HgCd7Te8 (space group F-43m); r2SCAN+rVV10; calculated energy band gap: 0.86 eV
monoclinic RhGeAs (space group P2<sub>1</sub>/c, no. 14); r2SCAN+rVV10; calculated energy band gap: 0.00 eV
orthorhombic LiSnI<sub>3</sub> (space group Cmc2<sub>1</sub>, no. 36); HSE06+D3; calculated energy band gap: 2.44 eV
YSb3S6 (space group P21/m); HSE06 with spin-orbit coupling; calculated energy band gap: 1.47 eV
triclinic Ca<sub>4</sub>HfN<sub>4</sub> (space group P-1, no. 2); DFT-HSE06; calculated energy band gap: 2.14 eV
orthorhombic BeI<sub>2</sub> (space group Ibam, no. 72); HSE06+D3; calculated energy band gap: 4.65 eV
pyrite-type PbO2 (space group Pa-3); DFT-r2SCAN; calculated energy band gap: 0.00 eV [measured: PbO2 (β, P42/mnm): optical gap = 1.7 eV]
Ca2InTaO6 (space group P21/c); DFT-HSE06; calculated energy band gap: 5.69 eV